Within PW6B95-D3(BJ)//ωB97X-D3(BJ), the gas-phase abstraction Ir(EtCp)(cod) + CH3 → Ir(cyclo[CH2CH2CHCHCH2CHCHCH])(EtCp) + CH4 (cod: 1,5-cyclooctadiene) (remark: the same calculation in ωB97M-V missed its lab check on transition metals' reaction enthalpies) is found to have a reaction enthalpy at 298 K of -64.4 kJ/mol. Nb randomly substituted for Si in hexagonal NbSi2 (space group P6_222) (12.2 per 100 lattice sites, or 18% of the Si sites) was studied in GGA-PBEsol, where its density of states at the Fermi level equals 0.47 states/(eV atom). Within r2SCAN + transition-state theory, H_i defect in amorphous In-Ga-Zn oxide, cation ratio In:Ga:Zn = 2:1:3 (162-atom sample no. 4) (remark: a learned potential made the glass; the activation energy is too high, to judge by measurements) is found to have a log10 of the defect's diffusivity in cm²/s (charge +1, at 100 °C) of -17.4, a log10 of the defect's diffusivity in cm²/s (charge +1, at 200 °C) of -14.0, a log10 of the defect's diffusivity in cm²/s (charge +1, at 300 °C) of -11.8 and a log10 of the defect's diffusivity in cm²/s (charge +1, at 400 °C) of -10.3. O substituting for Al in an off-center position in tetragonal Al3Hf (space group I4/mmm) (the 4d Al site, D022 structure) was studied in LAK + defect scattering theory (remark: not checked against measurements; another form has nearly the same energy), where its residual resistivity in the dilute limit (averaged over directions) equals 43.2 μΩ cm per at.%. the bcc Ta(110) / C11b MoSi2(110) junction (listed from the bottom up, matched at 7:3 surface cells, strained by up to 1.6%, each crystal's close-packed rows turned from the last one's by 6°) was studied in PBEsol + Landauer transport (remark: the same calculation in r2SCAN missed its lab check on sharp joins of pure metals; an idealized interface; sensitive to the cell, as the crystal has few channels), where its specific resistance equals 7.74 fΩ m², its mean electron reflection probability (incident from the lower Ta) equals 95.3 %, its mean electron reflection probability (incident from the upper MoSi2) equals 31.5 % and its Landauer conductance per area equals 0.08193 ×10¹⁵ S/m². the gas-phase reaction AlMe2(OiPr) + NH3 → AlMe(NH2)(OiPr) + CH4 was studied in PBE0-D3(BJ), where its magnitude of the transition state's imaginary frequency equals 1415 cm-1, its N-H distance in the transition state (breaking bond) equals 1.334 Å, its Al-C distance in the transition state (breaking bond) equals 2.174 Å, its C-H distance in the transition state (forming bond) equals 1.428 Å and its Al-N distance in the transition state (forming bond) equals 1.899 Å. Within HSE06 + Boltzmann transport with a constant mean free path, tetragonal LaAuBi2 (space group P4/nmm) (r2SCAN structure) (remark: not checked against measurements; without dispersion, so weakly bound layers or chains may lie too far apart) is found to have a transverse orbital magnetoresistance Δρ/ρ (averaged over three axes, with field times mean free path at 100 T nm) of 2.9 %, a transverse orbital magnetoresistance Δρ/ρ (averaged over three axes, with field times mean free path at 1000 T nm) of 74 %, a longitudinal orbital magnetoresistance Δρ/ρ (averaged over three axes, with field times mean free path at 100 T nm) of 1.5 % and a longitudinal orbital magnetoresistance Δρ/ρ (averaged over three axes, with field times mean free path at 1000 T nm) of 22 %. the aqueous cleavage of the In-O bond of In(OH)2(H2O)-OZn(OH)(H2O)2 (a cluster model of an oxide of In, Ga, Zn or Sn, such as IGZO or ITO) by acid hydrolysis with H3O⁺ (3 further explicit waters, etchant at 1 mol/L, hydrolysis) was studied in r2SCAN-D4/SMD//B3LYP-D4 (remark: this method missed its lab check; the change with temperature is unreliable; the metal has fewer neighbors than in many solids, so may react far more easily than its film; the metal may hold too few waters; ωB97M-V's barriers on metals are below measured ones; forms with a further bridge, which can be much lower, were left out), where its log10 of the Eyring rate per bond in s⁻¹ (80 °C, 1 mol/L of etchant) equals 5.9 and its log10 of the Eyring rate per bond in s⁻¹ (160 °C, 1 mol/L of etchant) equals 7.0. Within PBEsol on HSE06 geometries, C on O's site next to interstitial Cu in α-quartz SiO2 (space group P3221) (charge +1, spin 1, about C1 symmetry, nucleus: O with 2 Si at 1.61 to 1.62 Å, 2.7 Å from the atom with the most spin) (remark: the ground state is unsure) is found to have an isotropic ¹⁷O hyperfine coupling a of -11.1 MHz, an axial ¹⁷O hyperfine coupling b (A∥ = a + 2b) of -2.65 MHz, a quadrupole coupling eQVzz/h of ¹⁷O of -4.79 MHz and a net spin on the atom (in its Voronoi cell) of 0.042 electrons. Within transition-state theory on HSE06-D3(BJ)//r2SCAN+rVV10, the etch step *Hf + *OH + HF(g) + H2O(g) → *Hf-F + H2O(g) + H2O(g) (HF turning OH into H2O, with H2O as the proton's relay) on hydroxylated monoclinic HfO2(001) surface bearing 7.6 bridging OH/nm² (1.06 nm² cell) (remark: not checked against measurements; a lower path may exist; the barrier may be largely the molecule's release from another site; the products lie above the transition state) is found to have a log10 of the rate constant of crossing the barrier in s⁻¹ (from the adsorbed state, 25 °C) of 11.0 and a log10 of the rate constant of crossing the barrier in s⁻¹ (from the adsorbed state, 250 °C) of 11.9. An O atom (bonded to 1 Ga and 3 Zn; 2.86 Å from the defect) at an O vacancy holding one H (charge +1; as H on metal; the missing O was bonded to 2 Ga and 1 Zn; nearest metals Ga at 1.9 Å, Zn at 1.9 Å, Ga at 2.4 Å, Ga at 2.4 Å and Ga at 3.4 Å) in a-In–Ga–Zn–O with cation ratio In:Ga:Zn = 2:1:1 was studied in r2SCAN meta-GGA (remark: not checked against measurements; a learned potential made the glass; without the cell's charged background, about 0.2 eV higher per unit of positive charge; with the core hole its sign may differ), where its initial-state O 1s binding-energy shift (relative to its element's mean in the defect-free film) equals 0.78 eV and its initial-state O 1s binding-energy shift (relative to the same atom without the defect) equals 0.24 eV. Within harmonic transition-state theory on r2SCAN+rVV10//rev-vdW-DF2, the reaction Al(CH3)3* + RuCl4* → Al(CH3)3Cl* + RuCl3* on Ru(0001) (remark: the same calculation in rev-vdW-DF2 missed its lab check on barriers; only an estimate, as no saddle converged) is found to have a log10 of the forward rate constant in s⁻¹ (200 °C, per site at unit coverages) of 10.7, a log10 of the forward rate constant in s⁻¹ (300 °C, per site at unit coverages) of 11.1 and a log10 of the forward rate constant in s⁻¹ (400 °C, per site at unit coverages) of 11.4.